Calculated properties

We ran r²SCAN+rVV10 on B1-phase Zn0.67Mg0.33O with Sn occupying 4.17% of the cation sites and 4.17% of the cation sites vacant for charge compensation (relaxed lattice parameters and positions (zero stress), one Zn28Mg16Sn2O48 SQS, no configurational averaging) and found that its effective coordination number of O is 5.7 and its mean bond length of O is 2.114 Å.

When an O atom (neighbours Ga at 1.91 Å (which has 5 O), Ga at 1.96 Å (4 O), Ga at 1.97 Å (5 O), Ga at 2.14 Å (4 O)) in Ga2O3 in the amorphous state (pristine structure from quench run 5, 1 eV line broadening, absolute energy scale set by the measured peak of ZnO) is calculated with r²SCAN with a full core hole (remark: not checked against measurements; a learned potential made the glass), the peak cross-section of the O K-edge absorption (1st of 3 peaks) is 1.53 Mb, the peak cross-section of the O K-edge absorption (2nd of 3 peaks) is 0.96 Mb and the peak cross-section of the O K-edge absorption (3rd of 3 peaks) is 0.33 Mb.

We ran harmonic transition-state theory on r²SCAN+rVV10//rev-vdW-DF2 on (CH3)2NNH2(ads) → CH3N(CH2)NH2(ads) + H(ads) on Ir(111) at a CO precoverage of 7.8 nm⁻² (in-plane cell area 1.03 nm²) (remark: the same calculation in rev-vdW-DF2 missed its lab check on clean surfaces' barriers; the layer rearranges into a higher form than its reference, and a lower one may exist; any barrier to entering the layer is left out; may be too fast, as any rise to the separated fragments isn't counted) and found that its log10 of the reaction probability per collision from the gas (300 °C, if the layer doesn't block it) is -1.7.

When Si2H6 on Si-terminated MnP-type RhSi(011) (cell axes b < a < c) pre-covered with 12.6 Si/nm² (in-plane cell area 1.58 nm²) is calculated with rev-vdW-DF2 (remark: this method missed its lab check on clean surfaces; an adsorbed state may be short-lived; the search may have missed a lower arrangement of the layer; the clean surface was searched harder than the layer; it binds differently on the clean surface), the change in adsorption energy from the clean surface (positive if weaker) is 0.42 eV.

We ran DFT (r2SCAN) on an O atom (bonded to 1 In and 3 Zn; 2.77 Å from the defect) at an O vacancy (charge 0; the missing O was bonded to 4 Zn; nearest metals Zn at 1.2 Å, Zn at 1.5 Å, Zn at 2.6 Å, Zn at 3.0 Å and Zn at 3.0 Å) in indium zinc oxide (amorphous, 1 In per 3 Zn) (remark: such values missed their lab check; a learned potential made the glass; it may ionize in a larger cell; includes a lasting rearrangement of the glass) and found that its quadrupole coupling C_Q of ¹⁷O is 2.80 MHz and its field-gradient asymmetry η is 0.33.

When a Mo atom (in Cl3Mo; bonded to 3 Cl, and to 2 Si and 2 Ti of the surface) of reacted MoCl5 (split into Cl3Mo (on Si and Ti) and 2 × Cl (on Ti)) on bare C54-TiSi2(001) (coverage 0.64 per nm²) is calculated with r²SCAN on r²SCAN+rVV10 geometries (remark: the thin slab distorts; the surface is metastable, as it has a lower form; may be in another magnetic state; other products may be lower), the Bader charge of Mo (ground state) is 0.83 e, the Bader charge of Mo (with the core hole, counting its charge) is 0.45 e, the local spin moment of Mo (ground state) is 0.59 μB, the local spin moment of Mo (with the core hole) is 1.28 μB and the adsorbate's gain of Bader electrons with the core hole (which overstates the charge transfer) is 1.26.

We ran hybrid DFT (HSE06) on extra O atom at an interstitial site near the amorphous Al2O3/amorphous SiO2 interface (0.5 Å past interface 2 into the amorphous Al2O3, for q = +1 bound to 1 O + 1 Si, for q = -2 bound to 1 Al + 1 Si) (remark: one site in one model; the defect moves or rebonds away from this site; this method missed its lab check; includes rebonding) and found that its vertical level above valence band of amorphous Al2O3 (charge -1 to -2) is 4.23 eV, its relaxation energy after the vertical transition (charge -1 to -2) is 2.11 eV, its vertical level above valence band of amorphous Al2O3 (charge -2 to -1) is 0.54 eV, its relaxation energy after the vertical transition (charge -2 to -1) is 1.59 eV and its mass-weighted displacement ΔQ between the charge states (-1/-2) is 4.0 amu^½ Å.

When the nitrogen–hydrogen complex (N_O–H_i) in bixbyite In2O3 (total magnetic moment 1 μB for q = +1 and 0 μB for q = 0, metastable configuration at q = 0) is calculated with DD-r²SCAN (remark: one charge is never the lowest (negative U); the host also self-traps holes; such values missed their lab check), the vertical emission energy if radiative (hole capture at charge 0) is 1.09 eV and the vertical photoionization energy (hole release from charge +1) is 3.36 eV.

We ran DFT (r2SCAN) on the boron–vacancy complex (BAl–VN) in wurtzite AlN (q = 0, point group Cs) and found that its mean distance from B to 3 N neighbours (for the defect's B) is 1.628 Å and its net spin moment is 1 μB.

When N on O's site next to a vacancy of O in monoclinic HfO2 (P21/c) (on the O site with 3 Hf neighbours at a mean 2.08 Å and the O site with 3 Hf neighbours at a mean 2.08 Å, net spin 0 μB at charge +3 and 1 μB at charge +2, in a metastable form at charge +3) is calculated with DFT (r2SCAN) (remark: one charge is never the lowest (negative U); the host also self-traps holes; such energies were too low in their lab check), the vertical photoionization energy (hole release from charge +3) is 3.99 eV.

We ran HSE06-D3(BJ)//r²SCAN+rVV10 on the reaction GeH3* → GeH2* + H* (decomposition of an adsorbed fragment; the group's H moves to a surface Si atom that is three or more bonds from its site) at the two atoms of one dimer (Si-GeH3 and Ge-H) on otherwise bare Si(001)-(2×1) (A = 2.36 nm² per surface cell) (remark: r2SCAN+rVV10 missed its lab check on barriers; a bare dimer is flat rather than buckled in some state; a lower path may exist; a spin crossing wasn't calculated; a structure isn't fully relaxed; may be too high, as neighbouring dimers tilt alike at a saddle) and found that its activation barrier is 0.89 eV and its reverse barrier is 0.44 eV.

We ran DFT (r2SCAN) on polar orthorhombic Hf0.5Zr0.5O2 (space group 29) with cation-site Sr at 6.25% and compensating O vacancies on 3.12% of the O sublattice ((001) film under 0% biaxial strain, one quasirandom Hf15Zr15Sr2O62 supercell, lowest of the unconstrained polarization-reversal paths found, 32 f.u. reversed) (remark: not checked against measurements) and found that its switching barrier is 30.0 meV per formula unit.

We ran RPBE on r²SCAN geometries on bismuth incorporated on the carbon sublattice (BiC) in Mo2C (Pbcn) (remark: not checked against measurements) and found that its solution energy (against bulk Bi and diamond) is 8.89 eV.

We ran DFT (r2SCAN) on an O atom (bonded to 1 In and 2 Ga; 3.94 Å from the defect) at an O vacancy holding one H (charge +1; as H on metal; the missing O was bonded to 1 In and 2 Ga; nearest metals Ga at 1.9 Å, Ga at 2.2 Å, In at 2.8 Å, In at 3.4 Å and In at 3.5 Å) in a-In–Ga–Zn–O with cation ratio In:Ga:Zn = 3:1:1 (remark: such values missed their lab check; a learned potential made the glass) and found that its quadrupole coupling C_Q of ¹⁷O is 3.97 MHz and its field-gradient asymmetry η is 0.85.

When F on O's site next to Mg on Zr's site in monoclinic ZrO2 (P21/c) (charge -1, on the O site with 3 Zr at 2.05 to 2.16 Å, atom: O with 2 Zr at 1.98 to 2.10 Å and 1 Mg at 2.02 Å, 2.0 Å from the defect) is calculated with r²SCAN ΔSCF (remark: such values missed their lab check), the core-level O 1s binding-energy shift (relative to the same site in the perfect crystal) is -0.59 eV, the core-level O 1s binding-energy shift (relative to the mean over O's sites in the perfect crystal) is -0.81 eV, the initial-state part of the O 1s shift (relative to the same site in the perfect crystal) is -0.68 eV and the final-state (screening) part of the O 1s shift (relative to the same site in the perfect crystal) is 0.09 eV.

We ran rev-vdW-DF2//r²SCAN+rVV10 on the initially clean α-Al2O3(1-102) surface with 4.1 O atoms per nm² each replaced by 2 Br (surface area of 1.22 nm² per cell) (remark: a rebuilt layer, which a real surface needn't reach) and found that its shift of the vacuum level from the unmodified surface (against the potential deep in the slab) is 1.48 eV.